Simulation summary

When Ag on the Li site (Ag_{Li}) in Li2HfVO4 (space group P4/mmm, no. 123) (25% Ag doping) is calculated with PBEsol, the a-axis length is 4.311 Å, the c-axis lattice parameter is 4.159 Å, the average distance from the dopant site to its 6 nearest neighbors is 2.287 Å and the relative change in volume per atom is 5.693 %.

When O on the N site (O_{N}) (site 2 of 2) in MoN (space group P31c, no. 159) (sublattice concentration 1/16) is calculated with LDA, the electronic DOS in a window of about ±0.4 eV centered on the Fermi energy is 0.373 states/eV per atom.

We ran r2SCAN+D3(BJ) on a 2D sheet of Sn3SSe5 (space group Cm, no. 8) (2-layer) and found that its orientationally averaged effective hole mass (harmonic average) is 0.396 m_0.

We ran HSE06 on cinnabar-type HgSe and found that its theoretical smallest valence-to-conduction band gap at the same k-point is 1.325 eV. In experiments on HgSe (F-43m), the band gap is 0.0 eV (zero-gap material).

When a (010)-oriented surface of VTaO4 (space group Cmmm, no. 65) (13.5-Å-thick slab) is calculated with PBE, the magnetization M is 0.3 μB/atom.

We ran PBE on a 2D sheet of SiTe2 and found that its WF is 4.9 eV.

We ran WC on a (11-20)-oriented surface of PdPtTe2 (space group P-3m1, no. 164) (10.5-Å-thick slab) and found that its WF is 4.7 eV.

When a (110)-oriented surface of HgLi3 (space group Fm-3m, no. 225) (6.9-Å-thick slab) is calculated with PBE, the surface energy per unit area is 0.6 J m-2.

We ran PBEsol on AlBNAs (space group P1, no. 1) and found that its a-axis length is 2.589 Å, its lattice constant b is 5.089 Å and its c-axis lattice parameter is 5.649 Å.

When Nb on the Ti site (Nb_{Ti}) in TiSiC2 (space group P6_3mc, no. 186) (sublattice concentration 1/8) is calculated with PBEsol (remark: doubtful), the total spin magnetic moment of the cell is 0.133 μ_B and the maximum atom-resolved spin moment is 0.021 μ_B.

We ran PBEsol0 on In6P5As (space group C222, no. 21) and found that its theoretical largest gap near EF is 1.773 eV and its theoretical E_LUMO − E_HOMO is 1.773 eV.

When a sheet of PbSO3 is calculated with PBE, the orientationally averaged effective hole mass (harmonic average) is 4.488 m_0.